Crystal & Symmetry & System & Functional & Remark & Electron affinity [eV] & experimental value \\
\hline
TaYO$_{4}$ & P2$_{1}$, no. 4 & (001) surface plane, 16.1 Å film & DFT (PBE) & - & 1.11 & - \\
AlGa$_{2}$Sb$_{3}$ & P3m1, no. 156 & (11$\bar{2}$0) surface plane, 6.6 Å film & HSE06@PBE & - & 4.41 & - \\
2H-ZnSe & - & (10$\bar{1}$0) surface plane, 13.8 Å film & DFT (PBEsol) & - & 4.06 & ZnSe (F-43m): electron affinity = 4.06 eV \\
Ca$_{2}$SrF$_{6}$ & I4/mmm, no. 139 & (100) surface plane, 7.8 Å film & DFT (PBEsol) & - & 1.01 & - \\
PdSeS & Pca21 & (100) surface, 8.5 Å film & HSE03 & doubtful: the step to a band edge, which was taken from another method's bands, may not hold here & 5.25 & - \\
ordered HfS$_{1.5}$Se$_{0.5}$ & Cm, no. 8 & 2D sheet, 2 layers & r²SCAN+D3(BJ) & - & 5.11 & - \\
Te-I & - & (0001) surface plane, 6.0 Å film & SCAN & - & 5.30 & Te (P3121): electron affinity = 4.6 eV \\
chalcopyrite InCuTe$_{2}$ & - & (110) surface plane, 8.9 Å film & HSE03 & - & 3.93 & - \\
GaSc$_{2}$N$_{3}$ & P$\bar{3}$m1, no. 164 & (10$\bar{1}$0) surface plane, 5.4 Å film & DFT (PBE) & - & 3.23 & - \\
SnAlSrH & P3m1, no. 156 & (11$\bar{2}$0) surface plane, 6.7 Å film & DFT (PBEsol) & - & 3.61 & - \\
InBiSb$_{2}$Te$_{6}$ & Cm, no. 8 & 2D sheet, 1 layer & PBE+D3(BJ) & doubtful & 4.58 & - \\
GaTe & R3m, no. 160 & 2D sheet, 1 layer & r²SCAN+rVV10 & - & 3.77 & - \\
LuLaNa$_{2}$S$_{4}$ & C2/m, no. 12 & (010) surface plane, 10.1 Å film & DFT (PBE) & - & 2.60 & - \\
chalcopyrite AlCuS$_{2}$ & I$\bar{4}$2d, no. 122 & (110) surface plane, 5.7 Å film & DFT (PBE) & - & 4.57 & - \\
wurtzite CdO & - & (10$\bar{1}$0) surface plane, 12.6 Å film & PBE+D3(BJ) & - & 5.21 & - \\
AlAs & - & thin (10$\bar{1}$0)-oriented layer, about 14 Å thick & PBEsol+D3 & - & 3.96 & - \\
ordered Sn$_{0.5}$Si$_{0.5}$O$_{2}$ & Pmn2$_{1}$, no. 31 & (100) surface plane, 6.0 Å film & PBE+D3(BJ) & doubtful: the cells may differ in a second way, such as a distortion that only some of them made, so their differences needn't come from the stated change & 6.25 & - \\
yellow-phase PbCsI$_{3}$ & - & (010) surface plane, 9.5 Å film & HSE06 hybrid DFT & - & 2.70 & - \\
α-quartz SiO$_{2}$ & P3$_{2}$21, no. 154 & (0001) surface plane, 5.5 Å film & DFT (PBEsol) & - & 4.73 & SiO2 (amorphous): electron affinity = 0.9 eV (300 K, approximate) \\
ordered InSe$_{0.5}$S$_{0.5}$ & R3m, no. 160 & 2D sheet, 4 layers & DFT-LDA & doubtful & 5.54 & - \\
Bi$_{3}$SbS$_{3}$Te$_{3}$ & - & neutral vacant S site (next to 5 Bi and 1 Sb) in a sheet, 20-atom cell & DFT (PBE) & doubtful & 4.47 & - \\
B1 PbS & - & (001) surface plane, 6.0 Å film & WC & - & 2.86 & PbS (Fm-3m): electron affinity = 4.6 eV (300 K) \\
BiSbSe3 & Cc & (010) surface, 11.2 Å film & rSCAN & - & 4.02 & - \\
Ta$_{2}$O$_{5}$ & Cmmm, no. 65 & (010) surface plane, 6.6 Å film & DFT (PBE) & - & 3.70 & Ta2O5 (phase not stated): electron affinity = 3.2 eV \\